DFT results

When a surface F atom (bonded to 3 Hf; 1.4 Å below the surface's top heavy atom; one of 3 alike) of fluorinated monoclinic HfO2(-111) with a surface F density of 18.3 × 10¹⁴ cm⁻² is calculated with PBEsol ΔSCF on r2SCAN+rVV10 geometries (remark: its lab check passed, but had no case like this; the surface is metastable, as it has a lower form), the core-level F 1s binding energy (from the vacuum level, calibrated to one measured line) is 693.67 eV.

When a Ga atom (with a share of the trapped electrons; neighbours O at 1.89, 1.95 and 1.96 Å; nearest metal Ga at 2.42 Å; 3.6 Å from the defect) at interstitial H (charge -1; as a hydroxyl; nearest metals Ga at 2.6 Å, Ga at 2.6 Å, Ga at 2.8 Å, Ga at 2.9 Å and Ga at 3.1 Å) in amorphous form of Ga2O3 is calculated with DFT-r2SCAN (remark: such values missed their lab check; a learned potential made the glass; metals trap two of the electrons, and in HSE06 such forms are almost never as stable as charge +1; includes a lasting rearrangement of the glass), the quadrupole coupling C_Q of ⁷¹Ga is -26.3 MHz and the field-gradient asymmetry η is 0.38.